Relaxed structures from a DFT study of Nb at the Σ7 (0001) twist grain boundary in hcp Ru

They can include metastable forms and reference structures, such as a clean host or a free molecule. Learned potentials proposed many of the starting structures, and made any amorphous part.

A periodic cell (NbRu251), relaxed in r2SCAN with the first 42 atoms held:
252
Lattice="12.3917 0 0 -6.1959 10.7316 0 0 0 25.8435" pbc="T T T"
Ru 8.261 0 1.094
Ru 2.065 3.577 1.094
Ru -4.131 7.154 1.094
Ru 5.596 0.525 1.155
Ru 2.943 1.006 1.155
Ru 0.365 1.547 1.186
Ru 10.049 2.046 1.155
Ru 7.354 2.487 1.186
Ru 4.674 3.119 1.186
Ru -0.6 4.102 1.155
Ru 9.139 4.584 1.155
Ru 6.561 5.124 1.186
Ru 3.853 5.623 1.155
Ru 1.158 6.065 1.186
Ru -1.523 6.697 1.186
Ru 5.596 7.679 1.155
Ru 2.943 8.161 1.155
Ru 0.365 8.702 1.186
Ru -2.343 9.2 1.155
Ru -5.039 9.642 1.186
Ru 4.674 10.274 1.186
Ru 4.131 0 24.749
Ru 6.796 0.525 24.688
Ru 9.449 1.006 24.688
Ru -0.365 1.547 24.658
Ru 2.343 2.046 24.688
Ru 5.038 2.487 24.658
Ru 7.718 3.119 24.658
Ru -2.065 3.577 24.749
Ru 0.6 4.102 24.688
Ru 3.253 4.584 24.688
Ru 5.831 5.124 24.658
Ru 8.539 5.623 24.688
Ru -1.158 6.065 24.658
Ru 1.522 6.697 24.658
Ru 4.131 7.154 24.749
Ru 6.796 7.679 24.688
Ru -2.943 8.161 24.688
Ru -0.365 8.702 24.658
Ru 2.343 9.2 24.688
Ru 5.038 9.642 24.658
Ru -4.674 10.274 24.658
Ru 4.13 0 3.297
Ru 1.485 0.494 3.253
Ru 11.221 1.038 3.252
Ru 8.564 1.528 3.258
Ru 5.879 2.043 3.251
Ru 3.235 2.552 3.254
Ru 0.592 3.075 3.252
Ru 10.324 3.578 3.3
Ru 7.683 4.071 3.258
Ru 5.022 4.617 3.252
Ru 2.368 5.104 3.255
Ru -0.316 5.621 3.255
Ru -2.962 6.127 3.258
Ru 6.787 6.653 3.256
Ru 4.129 7.155 3.299
Ru 1.486 7.649 3.254
Ru -1.17 8.196 3.251
Ru -3.829 8.683 3.254
Ru 5.881 9.198 3.254
Ru 3.236 9.705 3.255
Ru 0.591 10.23 3.255
Ru 8.261 -0.001 5.364
Ru 5.604 0.507 5.378
Ru 2.953 1.023 5.379
Ru 0.302 1.532 5.389
Ru 10.027 2.039 5.371
Ru 7.374 2.54 5.381
Ru 4.717 3.071 5.388
Ru 2.068 3.577 5.362
Ru -0.584 4.091 5.37
Ru 9.149 4.6 5.4
Ru 6.494 5.116 5.382
Ru 3.832 5.623 5.379
Ru 1.176 6.125 5.391
Ru -1.472 6.65 5.38
Ru 8.254 7.156 5.356
Ru 5.606 7.663 5.381
Ru 2.953 8.176 5.381
Ru 0.303 8.689 5.391
Ru -2.361 9.2 5.377
Ru -5.019 9.705 5.39
Ru 4.718 10.223 5.39
Ru 1.476 0.51 7.528
Ru 11.214 1.024 7.525
Ru 8.56 1.535 7.543
Ru 5.89 2.042 7.526
Ru 3.247 2.554 7.54
Ru 0.592 3.067 7.538
Ru -2.052 3.563 7.527
Ru 7.655 4.075 7.511
Ru 5.013 4.606 7.527
Ru 2.357 5.107 7.54
Ru -0.31 5.619 7.531
Ru -2.954 6.151 7.52
Ru 6.788 6.642 7.546
Ru 1.478 7.66 7.529
Ru -1.176 8.186 7.526
Ru -3.836 8.69 7.54
Ru 5.895 9.196 7.53
Ru 3.24 9.707 7.54
Ru 0.59 10.226 7.54
Ru 4.128 7.155 7.558
Ru -2.07 10.727 7.556
Ru 2.068 3.573 9.623
Ru 8.245 7.174 9.63
Ru 2.064 10.728 9.622
Ru 5.597 0.498 9.665
Ru 2.959 1.026 9.665
Ru 0.313 1.532 9.664
Ru 10.026 2.026 9.667
Ru 7.354 2.511 9.671
Ru 4.706 3.083 9.668
Ru -0.568 4.081 9.669
Nb 9.151 4.612 9.7
Ru 6.485 5.116 9.668
Ru 3.82 5.628 9.664
Ru 1.172 6.114 9.666
Ru -1.464 6.678 9.669
Ru 5.603 7.657 9.667
Ru 2.958 8.18 9.665
Ru 0.318 8.694 9.669
Ru -2.369 9.207 9.667
Ru -5.026 9.7 9.668
Ru 4.71 10.23 9.669
Ru 1.516 0.47 11.738
Ru 11.239 1.078 11.736
Ru 5.818 2.026 11.74
Ru 5.024 4.669 11.738
Ru -0.372 5.609 11.739
Ru 1.522 7.614 11.738
Ru -1.154 8.257 11.736
Ru 5.832 9.181 11.741
Ru 8.545 1.535 11.768
Ru 3.256 2.572 11.77
Ru 0.597 3.048 11.77
Ru 7.689 4.011 11.777
Ru 2.337 5.109 11.769
Ru -2.931 6.2 11.819
Ru 6.802 6.619 11.767
Ru 4.126 7.156 11.829
Ru -3.86 8.692 11.774
Ru 3.252 9.719 11.769
Ru 0.599 10.214 11.771
Ru -2.072 10.729 11.832
Ru -2.036 3.549 11.877
Ru 8.263 -0.001 14.019
Ru 2.07 3.578 14.022
Ru -4.135 7.168 14.04
Ru 10.869 0.46 14.112
Ru 1.16 1.085 14.116
Ru 3.855 1.533 14.081
Ru 6.563 2.033 14.112
Ru 9.134 2.571 14.09
Ru -0.594 3.051 14.09
Ru 4.68 4.036 14.113
Ru 7.361 4.681 14.135
Ru -2.338 5.104 14.08
Ru 0.368 5.607 14.111
Ru 2.945 6.147 14.08
Ru 5.596 6.628 14.08
Ru -1.523 7.607 14.111
Ru 1.157 8.244 14.11
Ru 3.855 8.687 14.081
Ru 6.563 9.186 14.112
Ru -3.249 9.727 14.087
Ru -0.599 10.207 14.083
Ru 4.133 0.001 16.224
Ru 6.789 0.502 16.181
Ru 9.433 1.027 16.184
Ru -0.312 1.533 16.184
Ru 2.371 2.051 16.182
Ru 5.027 2.539 16.181
Ru 7.681 3.085 16.187
Ru -2.064 3.575 16.232
Ru 0.593 4.078 16.181
Ru 3.238 4.604 16.182
Ru 5.88 5.114 16.187
Ru 8.569 5.63 16.188
Ru -1.17 6.114 16.18
Ru 1.487 6.661 16.179
Ru 4.132 7.156 16.223
Ru 6.786 7.657 16.184
Ru -2.956 8.183 16.185
Ru -0.312 8.689 16.181
Ru 2.369 9.206 16.18
Ru 5.026 9.694 16.181
Ru -4.708 10.237 16.183
Ru 8.261 0 18.29
Ru 10.913 0.505 18.32
Ru 1.178 1.028 18.318
Ru 3.834 1.531 18.307
Ru 6.497 2.043 18.318
Ru 9.148 2.553 18.308
Ru -0.59 3.067 18.309
Ru 2.066 3.577 18.289
Ru 4.716 4.082 18.318
Ru 7.372 4.606 18.322
Ru -2.361 5.109 18.309
Ru 0.303 5.621 18.319
Ru 2.953 6.132 18.304
Ru 5.604 6.646 18.309
Ru -4.13 7.156 18.292
Ru -1.478 7.66 18.319
Ru 1.177 8.182 18.316
Ru 3.834 8.686 18.306
Ru 6.497 9.199 18.317
Ru -3.242 9.709 18.307
Ru -0.59 10.223 18.306
Ru 4.131 0 20.482
Ru 6.787 0.509 20.465
Ru 9.439 1.023 20.466
Ru -0.301 1.533 20.454
Ru 2.362 2.047 20.465
Ru 5.019 2.55 20.454
Ru 7.675 3.072 20.455
Ru -2.065 3.577 20.484
Ru 0.592 4.086 20.464
Ru 3.243 4.6 20.466
Ru 5.894 5.111 20.455
Ru 8.558 5.624 20.465
Ru -1.176 6.127 20.454
Ru 1.48 6.649 20.454
Ru 4.13 7.155 20.482
Ru 6.787 7.664 20.466
Ru -2.952 8.178 20.466
Ru -0.301 8.688 20.455
Ru 2.362 9.2 20.465
Ru 5.019 9.704 20.455
Ru -4.716 10.226 20.455
Ru 8.261 0 22.548
Ru 2.065 3.577 22.548
Ru -4.131 7.154 22.547
Ru 10.905 0.494 22.591
Ru 1.17 1.039 22.59
Ru 3.827 1.526 22.589
Ru 6.51 2.043 22.59
Ru 9.155 2.551 22.589
Ru -0.592 3.076 22.589
Ru 4.709 4.071 22.59
Ru 7.366 4.616 22.591
Ru -2.369 5.104 22.589
Ru 0.314 5.62 22.591
Ru 2.959 6.128 22.589
Ru 5.604 6.653 22.589
Ru -1.486 7.648 22.59
Ru 1.17 8.193 22.59
Ru 3.827 8.681 22.589
Ru 6.51 9.197 22.59
Ru -3.237 9.705 22.59
Ru -0.592 10.23 22.589

A periodic cell (NbRu251), relaxed in r2SCAN with the first 42 atoms held:
252
Lattice="12.3917 0 0 -6.1959 10.7316 0 0 0 25.8435" pbc="T T T"
Ru 8.261 0 1.094
Ru 2.065 3.577 1.094
Ru -4.131 7.154 1.094
Ru 5.596 0.525 1.155
Ru 2.943 1.006 1.155
Ru 0.365 1.547 1.186
Ru 10.049 2.046 1.155
Ru 7.354 2.487 1.186
Ru 4.674 3.119 1.186
Ru -0.6 4.102 1.155
Ru 9.139 4.584 1.155
Ru 6.561 5.124 1.186
Ru 3.853 5.623 1.155
Ru 1.158 6.065 1.186
Ru -1.523 6.697 1.186
Ru 5.596 7.679 1.155
Ru 2.943 8.161 1.155
Ru 0.365 8.702 1.186
Ru -2.343 9.2 1.155
Ru -5.039 9.642 1.186
Ru 4.674 10.274 1.186
Ru 4.131 0 24.749
Ru 6.796 0.525 24.688
Ru 9.449 1.006 24.688
Ru -0.365 1.547 24.658
Ru 2.343 2.046 24.688
Ru 5.038 2.487 24.658
Ru 7.718 3.119 24.658
Ru -2.065 3.577 24.749
Ru 0.6 4.102 24.688
Ru 3.253 4.584 24.688
Ru 5.831 5.124 24.658
Ru 8.539 5.623 24.688
Ru -1.158 6.065 24.658
Ru 1.522 6.697 24.658
Ru 4.131 7.154 24.749
Ru 6.796 7.679 24.688
Ru -2.943 8.161 24.688
Ru -0.365 8.702 24.658
Ru 2.343 9.2 24.688
Ru 5.038 9.642 24.658
Ru -4.674 10.274 24.658
Ru 1.485 0.494 3.255
Ru 11.218 1.039 3.252
Ru 8.563 1.528 3.255
Ru 5.882 2.043 3.252
Ru 3.234 2.553 3.257
Ru 0.593 3.076 3.257
Ru 10.323 3.578 3.294
Ru 7.681 4.072 3.254
Ru 5.024 4.617 3.255
Ru 2.366 5.103 3.258
Ru -0.316 5.621 3.255
Ru -2.961 6.129 3.256
Ru 6.787 6.654 3.256
Ru 4.131 7.157 3.294
Ru 1.485 7.651 3.251
Ru -1.172 8.194 3.254
Ru -3.829 8.681 3.256
Ru 5.881 9.198 3.254
Ru 3.236 9.706 3.254
Ru 0.591 10.23 3.255
Ru -2.065 10.729 3.294
Ru 8.261 0 5.362
Ru 5.605 0.508 5.377
Ru 2.948 1.016 5.368
Ru 0.304 1.524 5.38
Ru 10.029 2.047 5.376
Ru 7.376 2.549 5.39
Ru 4.724 3.079 5.38
Ru 2.065 3.577 5.386
Ru -0.595 4.093 5.368
Ru 9.147 4.6 5.379
Ru 6.496 5.111 5.392
Ru 3.842 5.622 5.368
Ru 1.167 6.129 5.379
Ru -1.479 6.648 5.392
Ru -4.131 7.154 5.364
Ru 5.606 7.665 5.379
Ru 2.953 8.177 5.377
Ru 0.3 8.69 5.39
Ru -2.362 9.198 5.379
Ru -5.018 9.704 5.392
Ru 4.715 10.224 5.39
Ru 1.48 0.512 7.536
Ru 11.21 1.028 7.526
Ru 8.562 1.531 7.539
Ru 5.894 2.042 7.525
Ru 3.259 2.539 7.519
Ru 0.567 3.061 7.519
Ru 7.67 4.082 7.529
Ru 5.01 4.605 7.536
Ru 2.365 5.132 7.519
Ru -0.3 5.616 7.535
Ru -2.957 6.132 7.541
Ru 6.786 6.647 7.541
Ru 1.478 7.663 7.525
Ru -1.177 8.18 7.529
Ru -3.835 8.684 7.542
Ru 5.893 9.201 7.529
Ru 3.238 9.705 7.538
Ru 0.587 10.228 7.538
Ru 10.32 3.579 7.555
Ru 4.133 7.157 7.555
Ru -2.067 10.727 7.555
Ru 8.26 0 9.621
Ru 8.26 7.154 9.625
Ru 5.605 0.499 9.665
Ru 2.96 1.001 9.673
Ru 0.301 1.504 9.67
Ru 10.019 2.05 9.664
Ru 7.372 2.533 9.665
Ru 4.74 3.086 9.669
Nb 2.064 3.577 9.651
Ru -0.615 4.089 9.673
Ru 9.148 4.603 9.668
Ru 6.512 5.113 9.668
Ru 3.847 5.641 9.672
Ru 1.151 6.14 9.669
Ru -1.49 6.66 9.667
Ru 5.607 7.661 9.668
Ru 2.96 8.183 9.665
Ru 0.315 8.695 9.666
Ru -2.367 9.198 9.667
Ru -5.026 9.689 9.667
Ru 4.702 10.234 9.665
Ru 1.524 0.458 11.741
Ru 11.22 1.08 11.734
Ru 5.843 2.025 11.735
Ru 7.712 4.032 11.739
Ru 5.034 4.669 11.741
Ru -0.368 5.606 11.741
Ru 1.518 7.627 11.734
Ru -1.155 8.242 11.738
Ru 5.828 9.19 11.739
Ru 8.54 1.532 11.77
Ru 3.268 2.567 11.808
Ru 0.587 3.039 11.808
Ru 10.317 3.576 11.831
Ru 2.336 5.125 11.808
Ru -2.946 6.149 11.771
Ru 6.795 6.63 11.771
Ru 4.133 7.162 11.832
Ru -3.855 8.684 11.772
Ru 3.25 9.723 11.769
Ru 0.597 10.209 11.769
Ru -2.062 10.725 11.832
Ru 8.262 0 14.022
Ru 2.066 3.577 14.002
Ru -4.13 7.154 14.018
Ru 10.873 0.462 14.114
Ru 1.158 1.094 14.113
Ru 3.858 1.519 14.101
Ru 6.557 2.029 14.113
Ru 9.138 2.569 14.083
Ru -0.612 3.053 14.102
Ru 4.671 4.032 14.113
Ru 7.352 4.666 14.11
Ru -2.344 5.109 14.084
Ru 0.371 5.604 14.113
Ru 2.953 6.157 14.101
Ru 5.599 6.629 14.084
Ru -1.52 7.61 14.11
Ru 1.161 8.239 14.113
Ru 3.855 8.687 14.083
Ru 6.564 9.185 14.109
Ru -3.252 9.722 14.084
Ru -0.598 10.204 14.084
Ru 6.789 0.501 16.183
Ru 9.433 1.025 16.183
Ru -0.312 1.534 16.185
Ru 2.368 2.052 16.188
Ru 5.026 2.539 16.185
Ru 7.682 3.083 16.18
Ru -2.067 3.578 16.223
Ru 0.595 4.079 16.189
Ru 3.237 4.601 16.188
Ru 5.883 5.11 16.183
Ru 8.564 5.628 16.182
Ru -1.169 6.116 16.182
Ru 1.486 6.659 16.185
Ru 4.134 7.156 16.223
Ru 6.789 7.657 16.182
Ru -2.957 8.179 16.182
Ru -0.313 8.687 16.18
Ru 2.37 9.205 16.182
Ru 5.027 9.693 16.18
Ru -4.71 10.236 16.182
Ru -2.063 10.729 16.223
Ru 8.262 0 18.291
Ru 10.913 0.505 18.317
Ru 1.178 1.026 18.318
Ru 3.835 1.529 18.309
Ru 6.498 2.043 18.317
Ru 9.149 2.554 18.306
Ru -0.592 3.068 18.309
Ru 2.066 3.577 18.291
Ru 4.718 4.083 18.319
Ru 7.373 4.604 18.318
Ru -2.362 5.108 18.307
Ru 0.3 5.62 18.318
Ru 2.955 6.132 18.308
Ru 5.606 6.645 18.307
Ru -4.13 7.154 18.289
Ru -1.478 7.659 18.318
Ru 1.178 8.182 18.317
Ru 3.835 8.685 18.307
Ru 6.498 9.198 18.318
Ru -3.243 9.708 18.306
Ru -0.591 10.221 18.307
Ru 4.131 -0.001 20.482
Ru 6.788 0.509 20.465
Ru 9.439 1.023 20.466
Ru -0.301 1.533 20.453
Ru 2.362 2.046 20.466
Ru 5.02 2.549 20.453
Ru 7.675 3.071 20.454
Ru -2.065 3.577 20.482
Ru 0.592 4.086 20.465
Ru 3.244 4.6 20.466
Ru 5.895 5.11 20.456
Ru 8.558 5.623 20.465
Ru -1.176 6.127 20.456
Ru 1.48 6.649 20.453
Ru 4.131 7.154 20.482
Ru 6.788 7.664 20.465
Ru -2.952 8.177 20.466
Ru -0.301 8.687 20.454
Ru 2.362 9.2 20.466
Ru 5.02 9.704 20.454
Ru -4.716 10.226 20.456
Ru 8.261 -0.001 22.548
Ru 2.065 3.577 22.547
Ru -4.131 7.154 22.547
Ru 10.906 0.494 22.59
Ru 1.17 1.039 22.59
Ru 3.827 1.526 22.59
Ru 6.51 2.043 22.59
Ru 9.155 2.551 22.589
Ru -0.592 3.076 22.59
Ru 4.71 4.071 22.59
Ru 7.367 4.615 22.591
Ru -2.369 5.103 22.589
Ru 0.314 5.62 22.59
Ru 2.959 6.128 22.59
Ru 5.604 6.653 22.589
Ru -1.486 7.649 22.59
Ru 1.171 8.193 22.59
Ru 3.827 8.681 22.589
Ru 6.51 9.197 22.59
Ru -3.237 9.705 22.59
Ru -0.592 10.23 22.589

A periodic cell (NbRu251), relaxed in r2SCAN with the first 42 atoms held:
252
Lattice="12.3917 0 0 -6.1959 10.7316 0 0 0 25.8435" pbc="T T T"
Ru 8.261 0 1.094
Ru 2.065 3.577 1.094
Ru -4.131 7.154 1.094
Ru 5.596 0.525 1.155
Ru 2.943 1.006 1.155
Ru 0.365 1.547 1.186
Ru 10.049 2.046 1.155
Ru 7.354 2.487 1.186
Ru 4.674 3.119 1.186
Ru -0.6 4.102 1.155
Ru 9.139 4.584 1.155
Ru 6.561 5.124 1.186
Ru 3.853 5.623 1.155
Ru 1.158 6.065 1.186
Ru -1.523 6.697 1.186
Ru 5.596 7.679 1.155
Ru 2.943 8.161 1.155
Ru 0.365 8.702 1.186
Ru -2.343 9.2 1.155
Ru -5.039 9.642 1.186
Ru 4.674 10.274 1.186
Ru 4.131 0 24.749
Ru 6.796 0.525 24.688
Ru 9.449 1.006 24.688
Ru -0.365 1.547 24.658
Ru 2.343 2.046 24.688
Ru 5.038 2.487 24.658
Ru 7.718 3.119 24.658
Ru -2.065 3.577 24.749
Ru 0.6 4.102 24.688
Ru 3.253 4.584 24.688
Ru 5.831 5.124 24.658
Ru 8.539 5.623 24.688
Ru -1.158 6.065 24.658
Ru 1.522 6.697 24.658
Ru 4.131 7.154 24.749
Ru 6.796 7.679 24.688
Ru -2.943 8.161 24.688
Ru -0.365 8.702 24.658
Ru 2.343 9.2 24.688
Ru 5.038 9.642 24.658
Ru -4.674 10.274 24.658
Ru 4.13 0.002 3.299
Ru 1.483 0.494 3.252
Ru 11.219 1.041 3.254
Ru 8.563 1.528 3.253
Ru 5.878 2.047 3.256
Ru 3.236 2.553 3.257
Ru 0.588 3.078 3.253
Ru -2.067 3.579 3.298
Ru 7.68 4.073 3.254
Ru 5.023 4.616 3.257
Ru 2.367 5.105 3.256
Ru -0.317 5.622 3.254
Ru -2.961 6.13 3.256
Ru 6.786 6.656 3.253
Ru 4.128 7.158 3.296
Ru 1.484 7.65 3.253
Ru -1.173 8.195 3.255
Ru -3.83 8.682 3.255
Ru 5.879 9.199 3.253
Ru 3.234 9.707 3.254
Ru 0.59 10.23 3.253
Ru 8.259 0.001 5.361
Ru 5.6 0.505 5.371
Ru 2.952 1.019 5.372
Ru 0.299 1.536 5.389
Ru 10.029 2.048 5.379
Ru 7.376 2.558 5.383
Ru 4.713 3.074 5.41
Ru 2.06 3.585 5.357
Ru -0.595 4.089 5.379
Ru 9.145 4.601 5.38
Ru 6.503 5.114 5.384
Ru 3.824 5.627 5.37
Ru 1.175 6.128 5.391
Ru -1.481 6.651 5.391
Ru -4.132 7.158 5.363
Ru 5.603 7.665 5.377
Ru 2.95 8.182 5.378
Ru 0.3 8.688 5.391
Ru -2.365 9.203 5.38
Ru -5.023 9.703 5.39
Ru 4.714 10.228 5.39
Ru 1.47 0.508 7.527
Ru 11.213 1.031 7.528
Ru 8.553 1.534 7.541
Ru 5.903 2.033 7.506
Ru 3.22 2.55 7.52
Ru 0.58 3.073 7.538
Ru 7.663 4.085 7.534
Ru 5.014 4.627 7.511
Ru 2.361 5.109 7.545
Ru -0.308 5.625 7.529
Ru -2.957 6.135 7.54
Ru 6.784 6.652 7.54
Ru 1.476 7.661 7.529
Ru -1.182 8.184 7.529
Ru -3.838 8.693 7.54
Ru 5.886 9.198 7.527
Ru 3.235 9.717 7.539
Ru 0.585 10.223 7.541
Ru 4.128 0.008 7.56
Ru 10.318 3.58 7.557
Ru 4.125 7.162 7.557
Ru 8.255 0.001 9.623
Ru 2.035 3.591 9.627
Ru -4.129 7.166 9.621
Ru 5.604 0.482 9.676
Ru 2.941 1.003 9.664
Ru 0.303 1.54 9.668
Ru 10.022 2.051 9.665
Ru 7.382 2.544 9.673
Nb 4.714 3.095 9.706
Ru -0.604 4.087 9.667
Ru 9.153 4.608 9.665
Ru 6.528 5.133 9.678
Ru 3.805 5.654 9.674
Ru 1.164 6.121 9.666
Ru -1.491 6.663 9.667
Ru 5.6 7.664 9.666
Ru 2.956 8.194 9.666
Ru 0.311 8.686 9.668
Ru -2.374 9.206 9.664
Ru -5.037 9.696 9.666
Ru 4.704 10.244 9.666
Ru 1.504 0.458 11.739
Ru 11.225 1.096 11.74
Ru 7.706 4.04 11.736
Ru -0.374 5.616 11.742
Ru 1.519 7.617 11.736
Ru -1.165 8.244 11.736
Ru 5.819 9.193 11.74
Ru 4.117 0.014 11.828
Ru 8.536 1.533 11.769
Ru 5.819 2.019 11.792
Ru 3.206 2.545 11.799
Ru 0.585 3.063 11.767
Ru 10.315 3.583 11.831
Ru 5.049 4.743 11.794
Ru 2.334 5.107 11.768
Ru -2.946 6.154 11.769
Ru 6.802 6.654 11.768
Ru 4.126 7.175 11.832
Ru -3.859 8.699 11.769
Ru 3.246 9.741 11.771
Ru 0.601 10.198 11.773
Ru 8.264 0.001 14.021
Ru 2.063 3.576 14.034
Ru -4.12 7.153 14.02
Ru 10.878 0.453 14.112
Ru 1.167 1.084 14.117
Ru 3.872 1.519 14.097
Ru 6.587 2.025 14.134
Ru 9.144 2.567 14.084
Ru -0.598 3.046 14.083
Ru 4.666 4 14.107
Ru 7.359 4.657 14.112
Ru -2.339 5.106 14.079
Ru 0.373 5.6 14.111
Ru 2.951 6.139 14.081
Ru 5.599 6.63 14.081
Ru -1.512 7.61 14.113
Ru 1.165 8.236 14.112
Ru 3.858 8.684 14.081
Ru 6.569 9.178 14.108
Ru -3.246 9.716 14.083
Ru -0.595 10.201 14.086
Ru 6.793 0.491 16.189
Ru 9.439 1.021 16.183
Ru -0.308 1.529 16.181
Ru 2.376 2.047 16.185
Ru 5.033 2.533 16.195
Ru 7.689 3.081 16.185
Ru -2.058 3.575 16.224
Ru 0.594 4.075 16.185
Ru 3.245 4.598 16.18
Ru 5.885 5.105 16.176
Ru 8.57 5.624 16.182
Ru -1.165 6.111 16.18
Ru 1.492 6.654 16.18
Ru 4.136 7.15 16.221
Ru 6.793 7.651 16.18
Ru -2.953 8.175 16.182
Ru -0.306 8.683 16.182
Ru 2.375 9.2 16.182
Ru 5.032 9.689 16.18
Ru -4.704 10.232 16.179
Ru -2.059 10.726 16.229
Ru 10.917 0.502 18.317
Ru 1.181 1.023 18.317
Ru 3.838 1.526 18.31
Ru 6.503 2.039 18.322
Ru 9.155 2.551 18.307
Ru -0.587 3.065 18.307
Ru 2.069 3.575 18.29
Ru 4.721 4.08 18.319
Ru 7.377 4.603 18.318
Ru -2.359 5.105 18.306
Ru 0.305 5.617 18.318
Ru 2.958 6.128 18.306
Ru 5.608 6.642 18.305
Ru -4.127 7.151 18.289
Ru -1.475 7.656 18.317
Ru 1.182 8.178 18.318
Ru 3.839 8.681 18.305
Ru 6.502 9.194 18.316
Ru -3.24 9.704 18.307
Ru -0.587 10.217 18.31
Ru 2.071 10.727 18.291
Ru 6.791 0.506 20.466
Ru 9.442 1.02 20.466
Ru -0.299 1.531 20.454
Ru 2.364 2.044 20.465
Ru 5.022 2.548 20.456
Ru 7.679 3.07 20.453
Ru -2.063 3.575 20.482
Ru 0.594 4.084 20.465
Ru 3.246 4.598 20.466
Ru 5.897 5.108 20.455
Ru 8.561 5.622 20.465
Ru -1.175 6.124 20.454
Ru 1.482 6.646 20.454
Ru 4.133 7.152 20.481
Ru 6.79 7.661 20.464
Ru -2.95 8.175 20.465
Ru -0.299 8.685 20.455
Ru 2.365 9.198 20.465
Ru 5.022 9.702 20.454
Ru -4.714 10.224 20.455
Ru -2.063 10.729 20.483
Ru 2.066 3.576 22.548
Ru -4.13 7.153 22.547
Ru 2.066 10.73 22.547
Ru 10.907 0.493 22.59
Ru 1.171 1.038 22.59
Ru 3.828 1.525 22.589
Ru 6.512 2.042 22.591
Ru 9.156 2.55 22.589
Ru -0.591 3.074 22.589
Ru 4.711 4.071 22.59
Ru 7.367 4.615 22.591
Ru -2.368 5.102 22.589
Ru 0.315 5.619 22.59
Ru 2.96 6.127 22.589
Ru 5.605 6.652 22.589
Ru -1.485 7.647 22.59
Ru 1.171 8.192 22.59
Ru 3.828 8.679 22.589
Ru 6.511 9.196 22.59
Ru -3.236 9.704 22.589
Ru -0.591 10.229 22.589
